Computed values

Task: estimate the PBE result for Pt₂PdNiGe₄ [Pm, no. 6].
Answer: mean atomic volume 16.3 Å³ per atom